Simulation summary

HSE06 hybrid DFT run on Tl₃RhPa₂Se₆ [C2/m] finished: largest absolute integrated magnetization in any Pa atomic sphere = 0.95 Bohr magnetons
HSE06 hybrid DFT run on Ba2Cr7O14 [R-3m] finished: largest absolute integrated magnetization in any Cr atomic sphere = 2.64 Bohr magnetons